With r2SCAN meta-GGA, we obtain for Cs2LaLuS4 (space group P-3m1, #164) a length of lattice vector a of 4.164 Å and a cell parameter along the c axis of 16.14 Å.

Calculations on Sc3Zr (space group P63/mmc, #194) with DFT (PBEsol) yield an E_f of 0.01 eV/atom.

Calculations on ZrTa2C (space group Cmmm) with r²SCAN+rVV10 yield a density of states within about 0.2 eV of the Fermi energy of 0.516 states/eV per atom and a Fermi velocity averaged over the Fermi surface of 4.144 10⁵ m/s.

Calculations on a neutral K interstitial in K2ZrF6 (space group C2/c) (54-atom cell) with HSE06 hybrid DFT yield a calculated largest Eg near the Fermi energy of 6.606 eV, a calculated energy separation between the highest filled and lowest empty states of 1.234 eV, a total spin magnetic moment of the cell of 1 Bohr magnetons and a maximum site-projected spin moment of 0.498 Bohr magnetons.

With HSE06 hybrid DFT, we obtain for a neutral Ag-on-W antisite defect (4-fold site) in YAgW2O8 (space group C2/m, #12) (24-atom cell) a calculated largest Eg near the Fermi energy of 2.012 eV, a calculated energy separation between the highest filled and lowest empty states of 0.346 eV, a total spin magnetic moment of the cell of 1 Bohr magnetons and a maximum site-projected spin moment of 0.264 Bohr magnetons.

Calculations on a Mn dopant on a Cd site (next to 2 S, 1 Se and 1 Te) in Cd6S4SeTe (space group P1, #1) (1 in 12) with PET-OMat-S (machine-learned potential) yield a substitution energy E_sub of 0.32 eV.

With HISS, we obtain for the (100) face of V3C (space group Pmmn, #59) (10.4 Å film) (remark: doubtful: it includes the strain energy of another functional's geometry) a surface energy of 3.15 J/m^2.

With rSCAN, we obtain for Cs2GeBr5I (space group I4mm, #107) (remark: doubtful: it includes the strain energy of another functional's geometry) an E_f of -1.34 eV/atom.